Computed values

r2SCAN+D4 run on tetradymite-type Hf2PTe2 (R-3m) finished: volume = 25 Å³/atom